Q: What does PBE+D3(BJ) give for HfZr₂Se₆ in C2/m, monoclinic (ε_[100] = +0.8%, uniaxial)?
A: The lattice constant a is 19.52 Å, the lattice constant b is 3.734 Å, the lattice constant c is 6.041 Å, the density is 6.298 g/cm³, the mean distance to the nearest neighbour is 2.677 Å and the shortest distance from Hf to its first shell of neighbours is 2.669 Å.

Q: What does r2SCAN+D3(BJ) give for ReSTe in R3m, rhombohedral (ε_biax = -1% in the (0001) plane)?
A: The lattice constant a is 3.246 Å, the lattice constant c is 20.15 Å, the density is 9.368 g/cm³, the mean distance to the nearest neighbour is 2.493 Å, the shortest distance from Re to its first shell of neighbours is 2.353 Å and the longest distance from Re to its first shell of neighbours is 2.353 Å.

Q: What does PBEsol give for ordered Mg₁.₅Cd₀.₅NI in Cmm2, orthorhombic (ε_[010] = +0.8%, uniaxial)?
A: The lattice constant a is 7.449 Å, the lattice constant b is 7.677 Å, the lattice constant c is 6.187 Å, the density is 4.385 g/cm³, the mean distance to the nearest neighbour is 2.269 Å and the shortest distance from Mg to its first shell of neighbours is 2.047 Å.

Task: estimate the PBE result for a free-standing 2D crystal of ordered Hf₀.₅Ti₀.₅Se₂.
Answer: lattice constant a 3.663 Å, lattice constant b 6.344 Å, mean distance to the nearest neighbour 2.605 Å, height between the outermost atoms 3.171 Å, shortest distance from Se to its first shell of neighbours 2.592 Å and longest distance from Se to its first shell of neighbours 2.668 Å

Task: estimate the PBE result for Ba₃GeO₅ in I4/mcm, tetragonal.
Answer: lattice constant a 7.410 Å, lattice constant c 11.75 Å, density 5.813 g/cm³, mean distance to the nearest neighbour 2.209 Å, shortest distance from Ba to its first shell of neighbours 2.656 Å and longest distance from Ba to its first shell of neighbours 3.085 Å
As measured, Ba3GeO5 (tetragonal) has a density of 5.79 g/cm³.

Q: What does LDA give for ZrSiS in P4/nmm, tetragonal (ε_biax = +0.5% in the (001) plane)?
A: The lattice constant a is 3.509 Å, the lattice constant c is 7.951 Å, the density is 5.135 g/cm³, the mean distance to the nearest neighbour is 2.577 Å, the shortest distance from S to its first shell of neighbours is 2.625 Å and the longest distance from S to its first shell of neighbours is 2.774 Å.
Experiment gives unstrained ZrSiS (tetragonal, P4/nmm) a = 3.544 Å and a density of 4.91 g/cm³ (directly measured density).

Task: estimate the PBE+D3(BJ) result for ordered MoS₁.₂₅Te₀.₇₅ in Pm, monoclinic.
Answer: lattice constant a 5.658 Å, lattice constant b 3.276 Å, lattice constant c 12.84 Å, density 6.466 g/cm³, mean distance to the nearest neighbour 2.482 Å and β of the conventional cell 90.09 °

Q: What does PBEsol give for TeMoO₆ in P4/mmm, tetragonal (pressure: 1.5 GPa)?
A: The lattice constant a is 3.787 Å, the lattice constant c is 7.567 Å, the density is 4.890 g/cm³, the mean distance to the nearest neighbour is 1.887 Å, the shortest distance from Mo to its first shell of neighbours is 1.875 Å and the longest distance from Mo to its first shell of neighbours is 1.893 Å.

Q: What does PBEsol give for RuNiSi₄ in R3̄m, rhombohedral (pressure: 2 GPa)?
A: The lattice constant a is 3.848 Å, the lattice constant c is 19.38 Å, the density is 5.456 g/cm³, the mean distance to the nearest neighbour is 2.345 Å, the shortest distance from Ni to its first shell of neighbours is 2.318 Å and the longest distance from Ni to its first shell of neighbours is 2.357 Å.

Task: estimate the PBEsol result for RbNaO in P4/nmm, tetragonal (pressure: 1.5 GPa).
Answer: lattice constant a 4.423 Å, lattice constant c 6.353 Å, density 3.325 g/cm³, mean distance to the nearest neighbour 2.319 Å, shortest distance from Na to its first shell of neighbours 2.124 Å and longest distance from Na to its first shell of neighbours 2.124 Å

Task: estimate the PBE+U result for EuInAlO₄ in C2, monoclinic.
Answer: lattice constant a 9.377 Å, lattice constant b 5.526 Å, lattice constant c 8.991 Å and β of the conventional cell 95.50 °

Q: What does PBE give for KAgBr3 in R3c?
A: The lattice constant a is 7.679 Å, the lattice constant c is 18.26 Å, the density is 4.130 g/cm³ and the mean distance to the nearest neighbour is 2.861 Å.

Q: What does PBEsol give for Al2PAs in R3m (+1% biaxial strain in the (0001) plane)?
A: The lattice constant a is 3.983 Å, the lattice constant c is 19.21 Å, the density is 3.019 g/cm³, the mean distance to the nearest neighbour is 2.401 Å, the shortest distance from Al to its first shell of neighbours is 2.372 Å and the longest distance from Al to its first shell of neighbours is 2.458 Å.

Q: What does r2SCAN give for ordered Hg₀.₅Cd₀.₅Se₀.₅Te₀.₅ in Pmm2, orthorhombic?
A: The lattice constant a is 4.515 Å, the lattice constant b is 4.518 Å, the lattice constant c is 6.330 Å, the density is 6.682 g/cm³, the mean distance to the nearest neighbour is 2.724 Å and the shortest distance from Cd to its first shell of neighbours is 2.682 Å.

Task: estimate the LDA result for TiWO₅ in Amm2, orthorhombic (ε_[010] = +1.6%, uniaxial).
Answer: lattice constant a 3.739 Å, lattice constant b 3.841 Å, lattice constant c 12.46 Å, density 5.788 g/cm³, mean distance to the nearest neighbour 1.879 Å and shortest distance from W to its first shell of neighbours 1.815 Å

Q: What does PBE give for In2GaAl2P5 in Cm (-2% biaxial strain in the (001) plane)?
A: The lattice constant a is 13.04 Å, the lattice constant b is 3.933 Å, the lattice constant c is 9.880 Å, the density is 3.772 g/cm³, the mean distance to the nearest neighbour is 2.401 Å and the shortest distance from Al to its first shell of neighbours is 2.353 Å.

Task: estimate the PBEsol result for LiMnRhO4 in Imma (-1% uniaxial strain along [100]).
Answer: lattice constant a 5.659 Å, lattice constant b 6.083 Å, lattice constant c 8.212 Å, density 5.375 g/cm³, mean distance to the nearest neighbour 1.924 Å and shortest distance from Mn to its first shell of neighbours 1.896 Å

Task: estimate the PBEsol result for ordered GeS₀.₅Te₀.₅ in Cm, monoclinic.
Answer: lattice constant a 7.132 Å, lattice constant b 3.982 Å, lattice constant c 6.802 Å, density 5.554 g/cm³, mean distance to the nearest neighbour 2.591 Å and β of the conventional cell 109.3 °

Task: estimate the PBE result for ordered In₀.₅GaAl₀.₅O₃ in Cm, monoclinic (ε_[001] = +1%, uniaxial).
Answer: lattice constant a 12.53 Å, lattice constant b 3.129 Å, lattice constant c 6.045 Å, density 5.439 g/cm³, mean distance to the nearest neighbour 1.904 Å and shortest distance from Ga to its first shell of neighbours 1.851 Å

Q: What does PBEsol give for TaNbN in P3m1 (-0.5% uniaxial strain along [0001])?
A: The lattice constant a is 3.102 Å, the lattice constant c is 4.786 Å, the density is 11.98 g/cm³, the mean distance to the nearest neighbour is 2.151 Å, the shortest distance from N to its first shell of neighbours is 2.148 Å and the longest distance from N to its first shell of neighbours is 2.159 Å.

Task: estimate the r2SCAN result for NaBiTi₂O₆ in R3, rhombohedral.
Answer: lattice constant a 5.462 Å, lattice constant c 13.64 Å, density 5.988 g/cm³ and mean distance to the nearest neighbour 1.964 Å
Experiment gives Na0.5Bi0.5TiO3 (alloy, rhombohedral perovskite, R3c) a density of 6.01 g/cm³ (ceramic, X-ray density, powder XRD Rietveld).

Task: estimate the PBE+U result for Na₄Cr₆TlO₁₂ in P1̄, triclinic.
Answer: lattice constant a 6.086 Å, lattice constant b 7.239 Å and lattice constant c 7.320 Å

Task: estimate the LDA result for ordered Ta₀.₅Nb₀.₅WO₄ in Cmmm, orthorhombic.
Answer: lattice constant a 6.914 Å, lattice constant b 6.962 Å, lattice constant c 5.586 Å, density 9.505 g/cm³ and mean distance to the nearest neighbour 1.986 Å

Task: estimate the PBEsol result for ordered Sn₀.₅Ge₁.₅SiN₄ in Pm, monoclinic (ε_[100] = -0.5%, uniaxial).
Answer: lattice constant a 7.868 Å, lattice constant b 3.075 Å, lattice constant c 8.039 Å, density 4.908 g/cm³, mean distance to the nearest neighbour 1.798 Å and shortest distance from Si to its first shell of neighbours 1.703 Å